DFT results

According to r2SCAN on r2SCAN+rVV10 geometries, an N atom (in H8NSi3; bonded to 3 Si) of reacted trisilylamine (split into H8NSi3 (on Ge) and H (on Ge)) on clean Ge(100)-p(2×2) surface with asymmetric dimers (coverage 0.78 per nm²) (remark: other products may be lower) has a N Bader charge (ground state) of -2.30 e, a N Bader charge (core-hole state, incl. hole charge) of -1.74 e and a Bader electrons gained by the adsorbate upon core-hole creation (overestimates the charge transfer) of 0.40.